compound; method; nuclear memories per centre
NV⁻ center in diamond with 3.5% ¹³C under (−2, 0, 0)% strain; r²SCAN hyperfine tensors; 1.37